DFT results

We ran PET-OMAD-S (machine-learned potential) on PbSn4Se5 [#139] (+2.25% [100] uniaxial strain, lateral dimensions fixed) and found that its strain energy is 3.173 meV/atom and its uniaxial stress σ (positive in tension) is 1.622 GPa.

We ran PET-OMat-S (machine-learned potential) on MgSc2S4 [Fd-3m] (-1.5% biaxial strain in the (001) plane) and found that its strain energy is 2.319 meV/atom and its mean in-plane stress (negative in compression) is -1.121 GPa.

We ran EAM (force field) on Fe2PtNi9 [P4/mmm] (+3% biaxial strain in the (001) plane) and found that its strain energy is 7.235 meV/atom and its mean in-plane stress (negative in compression) is 2.886 GPa.

We ran PET-MAD-S 1.6 (machine-learned potential) on Zr4CN3 [#221] (biaxially strained by -4.5% in the (001) plane, cell otherwise fixed) and found that its strain energy is 103.9 meV/atom and its mean in-plane stress (negative in compression) is -34.18 GPa.

When a two-dimensional structure of zirconium disulphide (ZrS2) (uniaxial Δa/a0 = +1.5%, with a the shortest lattice vector) is calculated with DFT-PBE, the strain energy is 1.852 meV/atom and the σ2D (uniaxial, tensile positive) is 1.041 N/m.

When In4AlAs5 [R3m] (+1.5% shear strain between [0001] and [1-100]) is calculated with PET-OMAD-S+D3(BJ) (machine-learned potential), the strain energy is 0.433 meV/atom and the shear stress is 0.343 GPa.

When rutile tin(IV) oxide (+1% isotropic strain within the (001) plane) is calculated with PBE+D3(BJ), the strain energy is 2.006 meV/atom and the mean in-plane stress (negative in compression) is 2.514 GPa.

We ran PET-OMAD-S (machine-learned potential) on HfZrGe2O8 [#89] (+1.2% isotropic strain within the (001) plane) and found that its strain energy is 3.771 meV/atom and its mean in-plane stress (negative in compression) is 4.931 GPa.